Within Stillinger-Weber (force field), ordered ZnS0.75Te0.25 (space group Cm) (ε_biax = -2% in the (001) plane) is found to have a strain energy per atom of 7.593 meV/atom and a mean in-plane normal stress in the tension-positive convention of -2.781 GPa. BaCSeSn (space group R3m) (P = 2 GPa) was studied in r2SCAN meta-GGA, where its lattice parameter along the a axis equals 4.122 angstrom, its c lattice constant equals 23.72 angstrom, its ρ_calc equals 4.953 g cm⁻³, its average distance from each atom to its closest neighbor equals 2.346 angstrom and its average nearest-neighbor distance at the 3-coordinate Ba site equals 2.632 angstrom. Within DFT (PBEsol), post-perovskite MgGeO3 (space group Cmcm) is found to have an enthalpy of formation of -2.12 eV atom⁻¹. When MgGeO3 (phase not stated) is measured, the formation enthalpy is -1208.3 kJ/mol (298 K). AsNa3Se4 (space group P-421c) (ε_biax = +2.25% in the (001) plane) was studied in DFT (PBEsol), where its directionally averaged hole effective mass (harmonic mean) equals 0.739 m_e, its strain energy per atom equals 2.380 meV/atom and its mean in-plane normal stress in the tension-positive convention equals 0.898 GPa.